DFT results

compound, space group, system, theory, remark, result
Ta2BaO6, "P-31m, No. 162", "(11-20) facet, 8.0-Å-thick slab", DFT (PBEsol), -, ionization potential (IP) 7.45 eV
AuRhMg2, "P4/mmm, No. 123", "(110) facet, 6.9-Å-thick slab", WC, -, workfunction 4.03 eV
Al5NAs4, "Cm, No. 8", "(010) facet, 5.8-Å-thick slab", HISS, -, ionization potential (IP) 5.98 eV
AlIn2Sc2N5, "R-3m, No. 166", "Ti_{Sc}, 1/8 substitution", r2SCAN meta-GGA, -, substitutional energy 1.48 eV
Y6N5F, -, "(010) slab, ~10 Å thick ({110} of the parent cubic lattice), outermost Y replaced by In", DFT (PBEsol), -, nearest-neighbor distance averaged over all atoms 2.304 Å; z_max − z_min of the atomic positions 8.935 Å; substituent–host nearest-neighbor distance in the film 2.443 Å
AuPd2Fe, "P4/mmm, No. 123", "(110) facet, 3.9-Å-thick slab", BLYP, doubtful: it includes the strain energy of another functional's geometry, surface energy σ 1.04 J/m2
Ca3NSb, "P63/mmc, No. 194", "Si_{Sb}, 1/6 substitution", TASK, doubtful, total magnetic moment per cell 0.111 μ_B; maximum local spin moment 0.016 μ_B
Ba4CuAu2, C2/m, -, PET-OMat-S (machine-learned potential), -, E_f -0.40 eV per atom
Ta2ZrC3, "C2/c, No. 15", "(010) facet, 9.6-Å-thick slab", PET-OMat-S (machine-learned potential), -, surface energy σ 2.82 J/m2
Cu4Ba3P4, "P-3m1, No. 164", "As_{P} (3-fold site), 1/12 substitution", HSE06 hybrid DFT, -, substitutional energy -0.05 eV
h-Al2Ti, -, "Sb_{Ti}, 1/12 substitution", r²SCAN+SOC, -, substitutional energy 3.01 eV
GaIn4AsSb4, "I-4m2, No. 119", "(100) facet, 6.7-Å-thick slab", r2SCAN meta-GGA, -, surface energy σ 0.51 J/m2